{"formula": "bare TiN (100) substrate", "case": "Si atom (bonded to 4 H, and to N of the surface) of intact adsorbed SiH4, coverage 0.86 × 10¹⁴ cm⁻²", "xc": "r²SCAN ΔSCF on r²SCAN+rVV10 geometries", "remark": "its lab check passed, but had no case like this", "Si 2p3/2 XPS peak position on a Fermi-referenced binding-energy scale calibrated with one measured line [eV]": 101.47}
{"formula": "Mo", "sg": "#229", "case": "O bound to a monovacancy, nearest neighbors of O: 5 Mo", "xc": "r²SCAN+rVV10 on rescaled r²SCAN geometries", "remark": "not checked against measurements", "interstitial O–vacancy binding energy without zero-point correction (positive = attractive) [eV]": 2.80, "zero-point-corrected vacancy binding energy E_bind of interstitial O (ZPE from r2SCAN, positive when binding is favorable) [eV]": 2.79}
{"formula": "bare RuAl (110) substrate", "case": "surface Ru atom (bonded to H, 6 Al and 4 Ru, and to C and Ru of the adsorbate; 0.1 Å above the adsorbate-free surface's top heavy atom) beside intact adsorbed Ru(EtCp)2, coverage 1.00 × 10¹⁴ cm⁻²", "xc": "r²SCAN on r²SCAN+rVV10 geometries", "remark": "partly dissociated, with a bond stretched by over 18%; at best metastable, as a reacted form is lower", "ground-state Bader charge of Ru [e]": -1.44, "Bader charge on core-ionised Ru, counting the hole's positive charge [e]": -1.33}
{"formula": "rutile TiO2 with 1 Ti replaced by Ge in a supercell of 8 formula units", "case": "(110) film coherently strained to MoO2, space group Cm, axes of the ideal rutile cell with a ≤ b", "xc": "DFT-PBEsol", "remark": "not checked against measurements; for one orientation of the dopants; undoped rutile TiO2 comes out much too soft; includes local shifts around the defects", "average polar displacement of Ti along a [angstrom]": 0.025, "avg. Ti polar shift ∥ b [angstrom]": 0.025, "mean Ti polar displacement along the c axis [angstrom]": 0.004}
{"formula": "chlorine interstitial defect in amorphous In-Ga-Zn oxide of metal composition In:Ga:Zn = 5:1:6", "case": "at a site where it rests at charge -1 as a chloride ion, with Cl bonded to Zn at 2.32 Å, Zn at 2.38 Å, In at 2.97 Å, Fermi level at the conduction band minimum, against ½Cl2", "xc": "HISS", "remark": "a learned potential made the glass; not checked against measurements; one site in one model", "formation energy of the defect in the -1 charge state [eV]": -0.89}
{"formula": "gaseous SnMe3(OSiH3)", "case": "name: trimethyl(siloxo)tin", "xc": "ωB97M-V without VV10//ωB97X-D3(BJ)", "μ [D]": 2.84}
{"formula": "F-covered monoclinic ZrO2(-111), 18.0 F atoms/nm²", "case": "reaction Zr(HCOO)2* + 2 F* → Zr vacancy + ZrF2(HCOO)2(g) at a top Zr atom (originally bonded to already come out onto the surface, 6.4 Å from its site, and has 6 F), with surface reconstruction, 1.33 nm² surface cell", "xc": "r²SCAN+rVV10", "remark": "not checked against measurements; includes a rearrangement of the surface; the surface has many rebuilt forms, and lower ones may exist; the surface is metastable, as it has a lower form", "ΔE_des of the etch product [eV]": 3.72}
{"formula": "monoclinic HfO2(010) sandwiched between TiN(001) electrodes", "case": "O vacancy (4.3 Å into the monoclinic HfO2(010) from the electrode's outer plane; nearest its centre are Hf at 2.1 Å, Hf at 2.1 Å and O at 2.4 Å) in a stack", "xc": "PBEsol on r²SCAN geometries", "remark": "atoms' shifts narrowly missed their lab check; one small model of the interface; the stack has a lower, rebuilt form; includes a wider rearrangement of the stack", "defect-induced initial-state O 1s CLS of a single atom at 3.1 Å from the centre of the defect [eV]": 0.74, "defect-induced initial-state Hf 4f CLS of a single atom at 3.2 Å from the centre of the defect [eV]": -0.17, "initial-state O 1s binding-energy shift caused by the defect (one atom 3.3 Å from the defect's centre, the 4th highest in value of 4 sorts there) [eV]": -0.24, "defect-induced O 1s core-level binding energy shift (initial-state approximation, single atom at 3.3 Å from the defect centre, 3rd highest in value of 4 groups there) [eV]": -0.07, "defect-induced initial-state O 1s binding-energy shift for one atom 3.3 Å from the defect center (2nd highest value among 4 site types at that distance) [eV]": 0.03, "initial-state O 1s BE shift due to the defect for the atom with the highest of 4 distinct values 3.3 Å from its center [eV]": 0.27}
{"formula": "TaN (tantalum nitride)", "sg": "#189", "case": "F in an interstitial position, p(HF) = p(H2) = 1 bar, assuming no compound formation", "xc": "DFT-r2SCAN", "remark": "not checked against measurements", "log10 of the fluorine solubility (atoms per host atom) at 100 °C": -27.5, "log10 of the fluorine solubility (atoms per host atom) at 400 °C": -17.7, "log10 of the fluorine solubility (atoms per host atom) at 800 °C": -13.0}
{"formula": "RhCl(CO)2 adsorbed on Rh(111) with an O precoverage of 6.0 nm⁻²", "case": "cell cross-section 1.01 nm^2", "xc": "r²SCAN+rVV10//rev-vdW-DF2", "remark": "the same calculation in rev-vdW-DF2 missed its lab check on clean surfaces; the slab's lower magnetic state isn't used", "adsorption energy (negative values indicate binding) [eV]": -2.94, "weakening of adsorption relative to the clean surface (positive if weaker) [eV]": 1.19}
{"formula": "gas-phase reaction N2H4 → NHNH + H2", "xc": "rev-vdW-DF2//PBE0-D3(BJ)", "remark": "not checked against measurements", "reaction enthalpy at 298 K [kJ mol⁻¹]": 98.2}
{"formula": "Ta solute at the (10-12)[1-210] STGB in hcp Ru", "case": "on Ru sites, solute coverage 1.46 atoms/nm²", "xc": "r²SCAN + Landauer transport", "remark": "this method missed its lab check on pure metals' clean boundaries; may not be converged", "change in specific resistance relative to the clean grain boundary [fΩ m²]": 0.006, "RA product [fΩ m²]": 0.550, "⟨R⟩, average electron reflection probability [%]": 49.0, "areal Landauer conductance [×10¹⁵ S/m²]": 0.8898}
{"formula": "Co + Mo system (two neutral atoms in free space)", "case": "lowest state identified, spin-unrestricted SCF", "xc": "scalar-relativistic r²SCAN", "⟨S**2⟩ at r = 0.6 Å": 8.76, "⟨S**2⟩ at r = 0.7 Å": 3.78, "⟨S**2⟩ at r = 0.8 Å": 3.80, "⟨S**2⟩ at r = 0.9 Å": 3.81, "⟨S**2⟩ at r = 1 Å": 3.81, "⟨S**2⟩ at r = 1.1 Å": 3.79}
{"formula": "Ba/F co-substituted TiO2 (α-PbO2 type, 16 f.u., 1 Ba replacing Ti and 2 F replacing O)", "case": "lowest-energy configuration found, zero stress, space group P1", "xc": "HSE06 on r²SCAN+rVV10 geometries", "remark": "not checked against measurements; the α-PbO2-type cell is partly reconstructed; the α-PbO2-type cell's phonons weren't tested", "calculated band gap Eg [eV]": 4.07}
{"formula": "3C-SiC", "sg": "F-43m", "case": "Cl on C's site, charge +1, no free-carrier scattering", "xc": "PBEsol (partly with r²SCAN force constants) + T-matrix and Boltzmann transport", "remark": "the same calculation in r2SCAN missed its lab check on dopants that give free carriers; the defect's scattering is probably a little low; may not be converged in the phonon mesh; from a small supercell, whose images affect the defect strongly", "κ_lat(300 K) at a defect concentration of 1×10¹⁷ cm⁻³ [W m-1 K-1]": 481, "κL at 300 K with 1 × 10¹⁸ defects/cm³ [W m-1 K-1]": 465, "300 K lattice thermal conductivity at a defect density of 1E19 cm-3 [W m-1 K-1]": 381, "lattice thermal conductivity at 300 K for a defect concentration of 1 × 10²⁰ cm⁻³ [W m-1 K-1]": 220, "lattice thermal conductivity at 300 K for a defect concentration of 1 × 10²¹ cm⁻³ [W m-1 K-1]": 102}
{"formula": "YO + Cl⁺ + 2e⁻ channel in the electron ionization of gas-phase YOCl", "xc": "CCSD(T)//ωB97X-D3(BJ)", "remark": "not checked against measurements", "thermochemical threshold at 0 K [eV]": 17.53}
{"formula": "amorphous Al2O3 with 7.2 OH per nm²", "case": "reaction O-H* + Mo(NtBu)2(NMe2)2 → O-Mo(NtBu)2(NMe2)* + HNMe2 (Mo(NtBu)2(NMe2)2 = bis(tert-butylimido)bis(dimethylamido)molybdenum), 2.22 nm² cell", "xc": "optB88-vdW//r²SCAN+rVV10", "remark": "not checked against measurements; one patch of a glass that a learned potential made; the path is probably at a poor site; the slab has a lower form", "adsorbed-product state energy with respect to the isolated reactants [eV]": -1.48, "ΔEr for non-interacting reactants going to non-interacting products [eV]": -0.30, "energy cost of desorbing the volatile by-product [eV]": 1.18}
{"formula": "aqueous cleavage of the Si-H bond of Si(OSiH3)(SiH3)(OH)-H (a cluster model of silicon with oxygen) by HF", "case": "3 extra explicit H2O, [etchant] = 1 M, associative pathway", "xc": "ωB97M-V/SMD//B3LYP-D4", "remark": "this method missed its lab check", "electronic energy change on forming the reactant complex from the isolated reactants [kJ mol⁻¹]": -30.2, "Eel(TS1) − Eel(separated reactants) for Si–F bond formation with 3 H transfers [kJ mol⁻¹]": 0.5, "electronic energy change on forming the intermediate adduct from the isolated reactants [kJ mol⁻¹]": -43.5, "electronic energy of the second transition state relative to the separated reactants (Si-H breaks and 3 H transfers) [kJ/mol]": 21.2, "E_elec(PC) rel. to isolated reactants [kJ mol⁻¹]": -120.2}
{"formula": "the gas-phase dissociative ionization e⁻ + Ru(OAc) → Ru + OAc⁺ (rearranged) + 2 e⁻", "xc": "ωB97M-V//ωB97X-D3(BJ)", "remark": "not checked against measurements; an atom's spin-orbit lowering may be too small", "thermochemical threshold at 0 K [eV]": 11.53}
{"formula": "amorphous Ga-Zn oxide (Ga:Zn = 5:1)", "case": "Ga atom (bonded to 4 O; 3.74 Å from the defect) at an O vacancy (charge 0; the missing O was bonded to 3 Ga; nearest metals Ga at 1.5 Å, Ga at 1.6 Å, Ga at 2.2 Å, Ga at 3.4 Å and Ga at 3.7 Å)", "xc": "DFT-r2SCAN", "remark": "not checked against measurements; a learned potential made the glass; with the core hole its sign may differ", "initial-state ΔBE(Ga 1s) vs. the Ga mean in the defect-free film [eV]": 0.09, "Ga 1s binding energy shift in the initial-state approximation, relative to the same atom without the defect [eV]": -0.07}
{"formula": "clean Cu(110) surface after uptake of 11.2 S atoms/nm²", "case": "removal of one surface atom as Cu(g), 0.72 nm^2 surface supercell", "xc": "RPBE//r²SCAN+rVV10", "remark": "not checked against measurements; a rebuilt layer, which a real surface needn't reach; an upper bound", "ΔE_removal at the most favorable site found, with any ligands drawn from the surface [eV]": 3.13}
{"formula": "near-surface O diffusion into the Al-terminated Al3Ti(110) slab", "case": "4 O adatoms per cell (5.7 per nm²), the least tightly bound one going from its lowest-energy adsorbed state to its lowest-energy absorbed state up to 2.15 Å deep, the rest staying on the surface", "xc": "RPBE + harmonic transition-state theory on rescaled rev-vdW-DF2 geometries and vibrations", "remark": "not checked against measurements; metastable, as a structure with another adatom moved lies lower; the saddle leads to a state with another adatom moved", "log₁₀(k/s⁻¹) at 200 °C": 6.1, "log₁₀(k/s⁻¹) at 300 °C": 7.3, "log₁₀(k/s⁻¹) at 400 °C": 8.2}
{"formula": "one W atom on free-standing pristine monolayer 1H-MoS2, at 2% biaxial tension", "xc": "r²SCAN+rVV10", "remark": "this method missed its lab check", "energy of the transition state for crossing the sheet, with the free atom as zero [eV]": -2.19, "E_f of the penetration transition state (μ_W = bulk W) [eV]": 6.17}
{"formula": "β-Si3N4(0001) surface with 6.0 NH2/nm² and 6.0 NH/nm²", "case": "reaction N-H* + AlEt3 → N-AlEt2* + C2H6 (first ligand exchange), periodic surface cell, 1.50 nm²", "xc": "rev-vdW-DF2//r²SCAN+rVV10", "remark": "r2SCAN+rVV10 missed its lab check on barriers", "ΔE‡ (from the adsorbed state) [eV]": 1.10, "transition-state energy relative to the separated reactants [eV]": -0.32, "reverse barrier height with respect to the products in their adsorbed state [eV]": 1.24}